Formula & Symmetry & Theory & Enthalpy of formation [eV/atom] \\
\hline
AuCoFe$_{2}$ & P4/mmm & GGA-PBE & 0.11 \\